Simulation summary

* a-In–Ga–Zn–O with cation ratio In:Ga:Zn = 2:3:1, H atom (neighbours Zn at 1.76 Å (which has 5 O); nearest O at 2.26 and 2.46 Å) with the most spin in its sphere at interstitial H (charge 0; as H on metal; nearest metals Zn at 1.8 Å, Ga at 2.6 Å, Ga at 2.7 Å, Ga at 2.9 Å and Zn at 3.1 Å): HSE06 on r²SCAN geometries (remark: a learned potential made the glass; this form is never the stable one in HSE06) l = 0 component of the spin population in the atom's PAW augmentation sphere 0.289 electrons
* amorphous In-Ga-Zn oxide (In:Ga:Zn = 1:2:1), Zn atom (neighbours O at 1.87, 1.91 and 2.01 Å; nearest metal Ga at 3.11 Å; 2.41 Å from the defect) at an O vacancy (charge +1; the missing O was bonded to 1 In, 2 Ga and 1 Zn; nearest metals Ga at 1.8 Å, In at 2.4 Å, Ga at 2.4 Å, Zn at 2.4 Å and Ga at 3.5 Å): HSE06 on r²SCAN geometries (remark: a learned potential made the glass; this form is never the stable one in HSE06) l = 0 component of the spin population in the atom's PAW augmentation sphere 0.003 electrons, on-site p spin magnetisation within the PAW radius 0.006 electrons, spin-up minus spin-down d occupation in the atom's PAW sphere 0.005 electrons
* amorphous gallium-zinc oxide (5:1 Ga:Zn), H atom (neighbours Ga at 1.55 Å (which has 3 O); nearest O at 2.71 and 2.76 Å) at an O vacancy holding one H (charge 0; as H on metal; the missing O was bonded to 3 Ga; nearest metals Ga at 1.9 Å, Ga at 1.9 Å, Ga at 2.0 Å, Ga at 3.6 Å and Zn at 3.7 Å): LAK on r²SCAN geometries (remark: a learned potential made the glass; this form is never the stable one in HSE06) l = 0 component of the spin population in the atom's PAW augmentation sphere 0.026 electrons
* InGaZnO4 with an amorphous structure, O atom (neighbours Ga at 1.88 Å (which has 4 O), Zn at 1.99 Å (4 O), Zn at 2.00 Å (4 O), Zn at 2.05 Å (4 O); 2.63 Å from the defect) at interstitial H (charge 0; as H on metal; nearest metals Zn at 1.7 Å, In at 2.2 Å, Ga at 2.7 Å, Ga at 3.1 Å and Ga at 3.2 Å): r2SCAN meta-GGA (remark: a learned potential made the glass; the structure isn't a minimum in HSE06; this form is never the stable one in HSE06) l = 0 component of the spin population in the atom's PAW augmentation sphere 0.002 electrons, on-site p spin magnetisation within the PAW radius 0.063 electrons
* a-In–Ga–Zn–O with cation ratio In:Ga:Zn = 1:3:6, Ga atom (neighbours O at 1.90, 1.93, 1.97, 2.00 and 2.13 Å; H at 1.78 Å; nearest metal Ga at 2.75 Å; 1.78 Å from the defect) at interstitial H (charge 0; as H on metal; nearest metals Ga at 1.8 Å, Ga at 2.5 Å, Zn at 2.7 Å, Zn at 3.1 Å and Zn at 3.3 Å): r2SCAN meta-GGA (remark: a learned potential made the glass; this form is never the stable one in HSE06) l = 0 component of the spin population in the atom's PAW augmentation sphere -0.015 electrons, on-site p spin magnetisation within the PAW radius -0.001 electrons, spin-up minus spin-down d occupation in the atom's PAW sphere 0.033 electrons
* amorphous Ga-Zn oxide (Ga:Zn = 2:1), Ga atom (neighbours O at 1.84, 1.86 and 1.88 Å; nearest metal Zn at 2.62 Å; 2.4 Å from the defect) with the most spin in its sphere at an O vacancy holding one H (charge 0; as H on metal; the missing O was bonded to 2 Ga and 1 Zn; nearest metals Zn at 1.8 Å, Ga at 1.8 Å, Ga at 2.4 Å, Ga at 3.0 Å and Ga at 3.3 Å): HSE06 on r²SCAN geometries (remark: a learned potential made the glass; this form is never the stable one in HSE06) l = 0 component of the spin population in the atom's PAW augmentation sphere 0.094 electrons, on-site p spin magnetisation within the PAW radius 0.100 electrons, spin-up minus spin-down d occupation in the atom's PAW sphere 0.017 electrons
* a-In–Ga–Zn–O with cation ratio In:Ga:Zn = 2:1:2, Zn atom (neighbours O at 1.97, 1.97 and 2.13 Å; nearest metal Ga at 2.84 Å; 1.9 Å from the defect) with the most spin in its sphere at an O vacancy (charge +1; the missing O was bonded to 2 In, 1 Ga and 1 Zn; nearest metals Zn at 1.9 Å, In at 2.2 Å, Ga at 2.4 Å, In at 2.6 Å and Zn at 3.1 Å): HSE06 on r²SCAN geometries (remark: a learned potential made the glass; it may ionize in a larger cell; this form is never the stable one in HSE06) l = 0 component of the spin population in the atom's PAW augmentation sphere 0.090 electrons, on-site p spin magnetisation within the PAW radius 0.044 electrons, spin-up minus spin-down d occupation in the atom's PAW sphere -0.001 electrons
* amorphous In-Ga oxide (In:Ga = 1:1), In atom (neighbours O at 2.06, 2.11, 2.14, 2.23, 2.29 and 2.40 Å; nearest metal Ga at 2.99 Å; 5.51 Å from the defect) at an O vacancy (charge +1; the missing O was bonded to 2 In and 1 Ga; nearest metals In at 2.0 Å, Ga at 3.1 Å, In at 3.1 Å, Ga at 3.2 Å and Ga at 3.2 Å): HSE06 on r²SCAN geometries (remark: a learned potential made the glass; this form is never the stable one in HSE06) l = 0 component of the spin population in the atom's PAW augmentation sphere 0.002 electrons, on-site p spin magnetisation within the PAW radius 0.001 electrons, spin-up minus spin-down d occupation in the atom's PAW sphere 0.001 electrons
* amorphous indium-zinc oxide (1:5 In:Zn), O atom (neighbours Zn at 1.93 Å (which has 4 O), Zn at 2.01 Å (4 O), Zn at 2.10 Å (4 O), In at 2.19 Å (4 O); 3.07 Å from the defect) at an O vacancy (charge +1; the missing O was bonded to 3 In; nearest metals In at 1.9 Å, In at 2.2 Å, In at 2.9 Å, Zn at 3.1 Å and Zn at 3.2 Å): r2SCAN meta-GGA (remark: a learned potential made the glass; it may ionize in a larger cell; this form is never the stable one in HSE06) l = 0 component of the spin population in the atom's PAW augmentation sphere 0.010 electrons, on-site p spin magnetisation within the PAW radius 0.081 electrons
* a-In–Ga–Zn–O with cation ratio In:Ga:Zn = 2:1:3, Ga atom (neighbours O at 1.82, 1.83 and 1.91 Å; nearest metal Ga at 2.81 Å; 2.03 Å from the defect) with the most spin in its sphere at an O vacancy (charge +1; the missing O was bonded to 1 In, 1 Ga and 1 Zn; nearest metals Ga at 2.0 Å, Zn at 2.2 Å, In at 2.3 Å, In at 2.9 Å and Zn at 3.2 Å): r2SCAN meta-GGA (remark: a learned potential made the glass; this form is never the stable one in HSE06) l = 0 component of the spin population in the atom's PAW augmentation sphere 0.082 electrons, on-site p spin magnetisation within the PAW radius 0.099 electrons, spin-up minus spin-down d occupation in the atom's PAW sphere 0.004 electrons
* amorphous In-Zn oxide (In:Zn = 1:1), In atom (neighbours O at 2.05, 2.07, 2.09 and 2.13 Å; nearest metal In at 3.11 Å; 2.18 Å from the defect) at an O vacancy (charge +1; the missing O was bonded to 3 In; nearest metals In at 2.2 Å, In at 2.2 Å, In at 2.4 Å, Zn at 3.2 Å and Zn at 3.4 Å): LAK on r²SCAN geometries (remark: a learned potential made the glass; it may ionize in a larger cell; this form is never the stable one in HSE06) l = 0 component of the spin population in the atom's PAW augmentation sphere 0.040 electrons, on-site p spin magnetisation within the PAW radius 0.033 electrons, spin-up minus spin-down d occupation in the atom's PAW sphere 0.011 electrons
* a-In–Ga–Zn–O with cation ratio In:Ga:Zn = 1:1:2, In atom (neighbours O at 2.06, 2.07, 2.10, 2.30 and 2.34 Å; nearest metal Ga at 3.08 Å; 5.64 Å from the defect) at an O vacancy (charge +1; the missing O was bonded to 1 In and 2 Zn; nearest metals Zn at 2.0 Å, Zn at 2.3 Å, In at 2.3 Å, Ga at 3.3 Å and Ga at 3.5 Å): r2SCAN meta-GGA (remark: a learned potential made the glass; it may ionize in a larger cell; this form is never the stable one in HSE06) l = 0 component of the spin population in the atom's PAW augmentation sphere 0.005 electrons, on-site p spin magnetisation within the PAW radius 0.001 electrons, spin-up minus spin-down d occupation in the atom's PAW sphere 0.000 electrons
* amorphous indium-zinc oxide (1:2 In:Zn), Zn atom (neighbours O at 1.90, 1.91, 1.99 and 2.06 Å; nearest metal Zn at 2.87 Å; 4.37 Å from the defect) at an O vacancy (charge +1; the missing O was bonded to 1 In and 2 Zn; nearest metals Zn at 1.9 Å, In at 2.0 Å, Zn at 2.9 Å, Zn at 3.3 Å and Zn at 3.4 Å): HSE06 on r²SCAN geometries (remark: a learned potential made the glass; it may ionize in a larger cell; this form is never the stable one in HSE06) l = 0 component of the spin population in the atom's PAW augmentation sphere 0.003 electrons, on-site p spin magnetisation within the PAW radius 0.004 electrons, spin-up minus spin-down d occupation in the atom's PAW sphere 0.002 electrons
* a-In–Ga–Zn–O with cation ratio In:Ga:Zn = 2:1:1, In atom (neighbours O at 2.07, 2.09, 2.10, 2.17 and 2.38 Å; nearest metal Ga at 3.17 Å; 2.52 Å from the defect) at an O vacancy (charge +1; the missing O was bonded to 2 In and 2 Zn; nearest metals Zn at 1.9 Å, Zn at 2.0 Å, In at 2.4 Å, In at 2.5 Å and Ga at 3.3 Å): LAK on r²SCAN geometries (remark: a learned potential made the glass; it may ionize in a larger cell; this form is never the stable one in HSE06) l = 0 component of the spin population in the atom's PAW augmentation sphere 0.006 electrons, on-site p spin magnetisation within the PAW radius -0.002 electrons, spin-up minus spin-down d occupation in the atom's PAW sphere 0.000 electrons
* a-In–Ga–Zn–O with cation ratio In:Ga:Zn = 5:1:3, O atom (neighbours Zn at 1.96 Å (which has 3 O), In at 2.10 Å (6 O), Zn at 2.10 Å (5 O), In at 2.21 Å (5 O); 3.01 Å from the defect) at an O vacancy (charge +1; the missing O was bonded to 2 In and 2 Zn; nearest metals Zn at 1.7 Å, In at 2.1 Å, In at 2.2 Å, Zn at 2.9 Å and Zn at 3.4 Å): LAK on r²SCAN geometries (remark: a learned potential made the glass; the structure isn't a minimum in HSE06; it may ionize in a larger cell; this form is never the stable one in HSE06) l = 0 component of the spin population in the atom's PAW augmentation sphere 0.005 electrons, on-site p spin magnetisation within the PAW radius 0.040 electrons
* amorphous gallium-zinc oxide (1:1 Ga:Zn), O atom (neighbours Ga at 1.87 Å (which has 4 O), Ga at 1.88 Å (4 O), Zn at 2.00 Å (3 O); 3.35 Å from the defect) at an O vacancy holding one H (charge 0; as H on metal; the missing O was bonded to 2 Ga and 1 Zn; nearest metals Ga at 1.8 Å, Zn at 2.0 Å, Ga at 2.9 Å, Zn at 3.0 Å and Zn at 3.1 Å): r2SCAN meta-GGA (remark: a learned potential made the glass; this form is never the stable one in HSE06) l = 0 component of the spin population in the atom's PAW augmentation sphere 0.007 electrons, on-site p spin magnetisation within the PAW radius 0.051 electrons
* a-In–Ga–Zn–O with cation ratio In:Ga:Zn = 1:3:2, Ga atom (neighbours O at 1.80, 1.90 and 1.92 Å; nearest metal In at 3.03 Å; 2.33 Å from the defect) with the most spin in its sphere at an O vacancy holding one H (charge 0; as H on metal; the missing O was bonded to 1 In and 3 Ga; nearest metals Ga at 1.7 Å, In at 2.2 Å, Ga at 2.3 Å, Ga at 2.4 Å and Ga at 3.0 Å): LAK on r²SCAN geometries (remark: a learned potential made the glass; this form is never the stable one in HSE06) l = 0 component of the spin population in the atom's PAW augmentation sphere 0.083 electrons, on-site p spin magnetisation within the PAW radius 0.097 electrons, spin-up minus spin-down d occupation in the atom's PAW sphere 0.008 electrons
* a-In–Ga–Zn–O with cation ratio In:Ga:Zn = 4:2:3, In atom (neighbours O at 2.08, 2.10, 2.12, 2.13 and 2.22 Å; nearest metal Zn at 2.97 Å; 4.73 Å from the defect) at an O vacancy (charge +1; the missing O was bonded to 3 In; nearest metals In at 2.1 Å, In at 2.1 Å, In at 2.5 Å, Zn at 2.9 Å and In at 3.3 Å): LAK on r²SCAN geometries (remark: a learned potential made the glass; it may ionize in a larger cell; this form is never the stable one in HSE06) l = 0 component of the spin population in the atom's PAW augmentation sphere 0.004 electrons, on-site p spin magnetisation within the PAW radius 0.003 electrons, spin-up minus spin-down d occupation in the atom's PAW sphere 0.000 electrons
* amorphous In-Ga-Zn oxide (In:Ga:Zn = 3:2:1), O atom (neighbours Ga at 1.88 Å (which has 4 O), In at 2.30 Å (6 O), In at 2.36 Å (6 O), In at 2.54 Å (6 O); H at 2.13 Å; 2.13 Å from the defect) at interstitial H (charge 0; as H on metal; nearest metals Ga at 1.9 Å, In at 2.4 Å, In at 2.5 Å, In at 2.6 Å and Ga at 2.9 Å): HSE06 on r²SCAN geometries (remark: a learned potential made the glass; this form is never the stable one in HSE06) l = 0 component of the spin population in the atom's PAW augmentation sphere 0.005 electrons, on-site p spin magnetisation within the PAW radius 0.161 electrons
* a-In–Ga–Zn–O with cation ratio In:Ga:Zn = 1:1:4, In atom (neighbours O at 2.15, 2.16, 2.18, 2.23, 2.24 and 2.38 Å; nearest metal Ga at 3.04 Å; 5.19 Å from the defect) at an O vacancy (charge +1; the missing O was bonded to 1 In, 1 Ga and 1 Zn; nearest metals In at 1.9 Å, Zn at 2.2 Å, Ga at 2.8 Å, Zn at 3.1 Å and Zn at 3.3 Å): HSE06 on r²SCAN geometries (remark: a learned potential made the glass; it may ionize in a larger cell; this form is never the stable one in HSE06) l = 0 component of the spin population in the atom's PAW augmentation sphere 0.005 electrons, on-site p spin magnetisation within the PAW radius 0.001 electrons, spin-up minus spin-down d occupation in the atom's PAW sphere 0.000 electrons
* amorphous In-Ga oxide (In:Ga = 1:5), O atom (neighbours Ga at 1.82 Å (which has 3 O), Ga at 2.04 Å (5 O), In at 2.14 Å (5 O); 3.03 Å from the defect) at an O vacancy (charge +1; the missing O was bonded to 3 Ga; nearest metals Ga at 1.8 Å, Ga at 2.2 Å, Ga at 2.4 Å, Ga at 3.4 Å and Ga at 3.5 Å): HSE06 on r²SCAN geometries (remark: a learned potential made the glass; this form is never the stable one in HSE06) l = 0 component of the spin population in the atom's PAW augmentation sphere 0.004 electrons, on-site p spin magnetisation within the PAW radius 0.057 electrons
* amorphous gallium-zinc oxide (1:5 Ga:Zn), O atom (neighbours Zn at 1.83 Å (which has 3 O), Zn at 2.00 Å (4 O), Zn at 2.01 Å (4 O), Zn at 2.18 Å (4 O); 2.49 Å from the defect) at an O vacancy (charge +1; the missing O was bonded to 4 Zn; nearest metals Zn at 2.0 Å, Zn at 2.0 Å, Zn at 2.1 Å, Zn at 2.2 Å and Zn at 2.8 Å): r2SCAN meta-GGA (remark: a learned potential made the glass; it may ionize in a larger cell; this form is never the stable one in HSE06) l = 0 component of the spin population in the atom's PAW augmentation sphere 0.005 electrons, on-site p spin magnetisation within the PAW radius 0.026 electrons
* amorphous In-Zn oxide (In:Zn = 1:3), O atom (neighbours Zn at 1.97 Å (which has 4 O), Zn at 2.03 Å (4 O), In at 2.19 Å (5 O), In at 2.39 Å (6 O); H at 2.18 Å; 2.18 Å from the defect) at interstitial H (charge 0; as H on metal; nearest metals Zn at 1.7 Å, Zn at 1.9 Å, In at 2.1 Å, In at 2.7 Å and Zn at 3.1 Å): r2SCAN meta-GGA (remark: a learned potential made the glass; the structure isn't a minimum in HSE06; this form is never the stable one in HSE06) l = 0 component of the spin population in the atom's PAW augmentation sphere 0.005 electrons, on-site p spin magnetisation within the PAW radius 0.121 electrons
* a-In–Ga–Zn–O with cation ratio In:Ga:Zn = 5:1:6, In atom (neighbours O at 2.11, 2.12, 2.13, 2.16, 2.33 and 2.39 Å; nearest metal Zn at 3.03 Å; 4.4 Å from the defect) at an O vacancy (charge +1; the missing O was bonded to 2 In, 1 Ga and 1 Zn; nearest metals Ga at 1.8 Å, In at 2.0 Å, Zn at 2.4 Å, In at 2.7 Å and In at 3.6 Å): r2SCAN meta-GGA (remark: a learned potential made the glass; this form is never the stable one in HSE06) l = 0 component of the spin population in the atom's PAW augmentation sphere 0.004 electrons, on-site p spin magnetisation within the PAW radius 0.004 electrons, spin-up minus spin-down d occupation in the atom's PAW sphere 0.001 electrons